orthorhombic YCu2ZnGa [Imm2] by r2SCAN => Bader partial charge averaged over Y sites 1.74 e, Bader partial charge averaged over Cu sites -0.54 e, Bader partial charge averaged over Zn sites -0.15 e, Bader partial charge averaged over Ga sites -0.51 e
Sr2PdAu3Zn4 [P-4m2] by r2SCAN => Bader partial charge averaged over Sr sites 1.45 e, Bader partial charge averaged over Pd sites -0.69 e, Bader partial charge averaged over Au sites -1.08 e, Bader partial charge averaged over Zn sites 0.26 e
tetragonal Ta2IrAu [P4/mmm] by r2SCAN => Bader partial charge averaged over Ta sites 1.15 e, Bader partial charge averaged over Ir sites -1.29 e, Bader partial charge averaged over Au sites -1.00 e
hexagonal Sc6AlSn2 [P-62m] by r2SCAN => Bader partial charge averaged over Sc sites 1.28 e, Bader partial charge averaged over Al sites -2.83 e, Bader partial charge averaged over Sn sites -2.43 e